Simulation summary

Mo3PtS4Te4 (space group P2/m) by r2SCAN+rVV10 (remark: doubtful: the result may have an error that comes from the set-up or the analysis) -> mean distance from the Mo site to its first shell of neighbours 2.645 Å
Mo3Te2S2 (space group C2/m) by PBEsol -> mean distance from the Mo site to its first shell of neighbours 2.379 Å
Mo4ZrSTe9 (space group Cm) by r2SCAN+rVV10 -> mean distance from the Mo site to its first shell of neighbours 2.733 Å